HfZr3O8 [I-42m], substitutional Y on the Zr site (site 2 of 2), 8.33% Y-doped | DFT (PBEsol) (remark: doubtful: the moment doesn't fit the electron count, so bands are partly filled on this k-mesh) | net spin magnetization integrated over the cell: 0.771 μB | largest single-site spin moment (m_max): 0.038 μB
HfZr3S2Se6 [Pm], neutral Se vacancy (site 2 of 6), 24-atom cell | DFT (PBEsol) (remark: doubtful: the moment doesn't fit the electron count, so bands are partly filled on this k-mesh) | net spin magnetization integrated over the cell: 1.451 μB | largest single-site spin moment (m_max): 0.384 μB
Ga2Al2As3Sb [R3m], neutral Al vacancy (next to 1 As and 3 Sb), 32-atom cell | PW91 (remark: doubtful) | net spin magnetization integrated over the cell: 0.001 μB | largest single-site spin moment (m_max): 0.000 μB
Na2NiAlF7 [Imma], neutral Ni vacancy, supercell of 44 atoms | DFT (PBEsol) (remark: doubtful) | net spin magnetization integrated over the cell: 4 μB | largest single-site spin moment (m_max): 1.312 μB